Computed values

Crystal, Space group, Method, Remark, Magnetic moment [Bohr magnetons per atom]
BaTeI, C2/m, r²SCAN, -, 0.0
NaCoSe2, P-3m1, r²SCAN, -, 0.0
KBa2Cu3P3, P-6m2, r2SCAN+rVV10, -, 0.0
K2Cu5Te5, Cmcm, r²SCAN, -, 0.0
Ba3Pb6As4S15, R3m, r2SCAN+rVV10, -, 0.0
La2ThO4I2, I4/mmm, r2SCAN+D4, -, 0.0
KPO3, R3m, HSE, -, 0.0
K3BeF5, I4/mcm, r2SCAN+rVV10, -, 0.0
KAs3O4Cl2, P1, r2SCAN+rVV10, -, 0.0
Rb3CuS2, R-3c, r2SCAN+rVV10, -, 0.0
KTh2V3O12, Fddd, r²SCAN, -, 0.0
HgPtS2, P21/c, r2SCAN+rVV10, -, 0.0
K3Y2V3O12, Ia-3d, r²SCAN, -, 0.0
Li2PdSb, P63/mmc, r²SCAN, -, 0.0
CsZnSiTe3, C2/m, r2SCAN+rVV10, -, 0.0
Cs3Rb(O2)2, Pmm2, r2SCAN+rVV10, -, 0.0
Nb12AlSiSb2, Fm-3, r²SCAN, -, 0.0
CuTl2AlP2, Ibam, r2SCAN+rVV10, -, 0.0
VMoC2, P63/mmc, r²SCAN, -, 0.0
Cd2SeCl2, I-4m2, r2SCAN+rVV10, -, 0.0
InGa3SeS3, P3m1, rev-vdW-DF2, -, 0.0
NiIr5, P-6m2, r2SCAN+rVV10, the magnetic order is undecided, 0.0
Ca2HfTiO6, P2_1/c, r²SCAN, -, 0.0
Li6Al5H5, R-3m, r2SCAN+rVV10, -, 0.0
CaMg, Pm-3m, r²SCAN, -, 0.0
RbCu2VS4, Ama2, r²SCAN, -, 0.0
Lu2OsPt, Fm-3m, r²SCAN, -, 0.0
YSc2Te3, P6_3/mmc, r²SCAN, -, 0.0
PbB2O3F2, P31m, r²SCAN, -, 0.0
LiMg2Ga3, P-3m1, r²SCAN, -, 0.0
MgPt2Ga, P4/mmm, r²SCAN, -, 0.0
LiHCO2·H2O, Amm2, vdW-DF3-opt2, -, 0.0